Compound & Space group & Case & Functional & Remark & Result \\
\hline
HfTl$_2$Se$_3$ & P2$_1$/m & $\mathrm{Tl_{Se}}$ defect, site 2e at 0.45 0.25 0.29 & r2SCAN+rVV10 with HSE06 band edges & further charges may be stable & (3+/2+) charge transition level above the VBM 0.16 eV; (3+/2+) charge transition level below the CBM 0.86 eV; (2+/1+) charge transition level above the VBM 0.45 eV; (2+/1+) charge transition level below the CBM 0.58 eV; (1+/1−) charge transition level above the VBM 0.68 eV; (1+/1−) charge transition level below the CBM 0.35 eV \\
Sn$_4$TiO$_{10}$ & P$\bar{1}$ & neutral $\mathrm{V_{O}}$ defect, site 2i at 0.29 0.42 0.14, O-rich & r²SCAN & - & formation energy E$_f$ 4.37 eV \\